First-principles data

hexagonal NbMo3N4 [P-6m2], -0.5% equibiaxial strain in (0001) by DFT-PBE => a-axis length 2.865 angstrom, c-axis lattice parameter 22.96 angstrom, mass per unit volume 8.888 g/cc, average nearest-neighbor distance 2.185 angstrom, smallest first-neighbour distance of molybdenum 2.180 angstrom, longest Mo–neighbour distance in the first coordination sphere 2.183 angstrom
cubic ZrZn3 [Pm-3m] by PET-OMat-S (machine-learned potential) (remark: without LO-TO splitting) => highest-frequency Γ mode without LO–TO splitting 210 cm-1
cubic Cu2O [Pn-3m], +2.4% equibiaxial strain in (001) by MACE-MPA-0 (machine-learned potential) => lowest optical-branch frequency at the BZ center (negative for an imaginary mode) 51.23 cm-1
rhombohedral ScAl3O6 [R-3] by DFT (LDA) => formation enthalpy -3.40 eV atom⁻¹
cubic LiBaLaTeO6 [F-43m] by DFT-PBEsol => computed smallest valence-to-conduction band gap at the same k-point 3.306 eV
TiO2 [P42/nmc] by optB88-vdW => computed smallest valence-to-conduction band gap at the same k-point 2.457 eV [expt.: TiO2 (anatase, I41/amd): smallest direct gap = 3.5 eV]
CuSbBr4 [P2/m], at 1 GPa by PET-OMAD-S (machine-learned potential) => V/N 26.7 A^3/atom
trigonal HfSSe [P3m1] by rev-vdW-DF2 => bulk modulus K 36 GPa